First-principles data

| formula | case | theory | remark | ¹⁷O QCC (C_Q) [MHz] | EFG asymmetry parameter η |
|---|---|---|---|---|---|
| amorphous InGaZnO$_{4}$ cooled from the melt at 270 K/ps | O atom (neighbours Ga at 1.87 Å (which has 4 O), Zn at 2.07 Å (3 O), Zn at 2.09 Å (4 O), Zn at 2.14 Å (5 O); 3.24 Å from the defect) at interstitial H (charge -1; as H on metal; nearest metals Zn at 1.7 Å, In at 1.8 Å, Zn at 2.9 Å, Ga at 3.2 Å and In at 3.4 Å) | DFT (r2SCAN) | such values missed their lab check; a learned potential made the glass; usually not the lowest form at this charge; includes a lasting rearrangement of the glass | 3.82 | 0.22 |